Calculated properties

substitutional Zr–V_Al pair diffusion along the Σ3 (112)[1-10] symmetric tilt grain boundary in CsCl-type IrAl | PBEsol (remark: not checked against measurements) | migration barrier (along [1-10]): 3.20 eV | migration barrier (along [11-1]): 3.98 eV | migration barrier in the easiest direction minus the bulk's: -0.08 eV | migration barrier in the easiest direction minus the bulk's, plus the segregation energy: -0.81 eV
rhombohedral perovskite lanthanum aluminate, interstitial Ga diffusion, path: the lowest for long-range travel, charge +1 | r2SCAN (remark: rough, as the host's stress is far from linear; a rival form or path lies close; not checked against measurements) | migration volume (positive if pressure raises the barrier): 5.0 Å³ | slope of the migration barrier with tensile biaxial strain in the (001) plane: -187 meV/% | slope of the migration barrier with tensile strain under uniaxial stress along [100] (minimum over orientations): -121 meV/% | slope of the migration barrier with tensile strain under uniaxial stress along [100] (maximum over orientations): 82 meV/%
isolated neutral Tc–Re atom pair, b = 0 trajectory on the lowest electronic state found, as a function of relative translational energy | scalar-relativistic r2SCAN (remark: not checked against measurements) | distance of closest approach (at 300 eV): 0.943 Å | distance of closest approach (at 1000 eV): 0.717 Å | distance of closest approach (at 3000 eV): 0.528 Å
bare TiN(100) slab, one impact of a neutral 50 eV Ar atom, incident along the normal, aimed at a point 0.1 Å from the highest Ti atom, on a line that passes 0.10 Å from Ti 0.2 Å below the top and 0.10 Å from N 2.2 Å below the top, slab at 0 K, at the moment of the greatest force on the projectile | RPBE on r2SCAN geometries (remark: not checked against measurements; one trajectory, not a mean) | potential energy (relative to the slab at rest and the projectile far away): 30.84 eV